formula	space group	method	remark	enthalpy of formation [eV/atom]
AgSb3	No. 123	PBEsol+D3(BJ)	doubtful: it includes the strain energy of another functional's geometry	0.17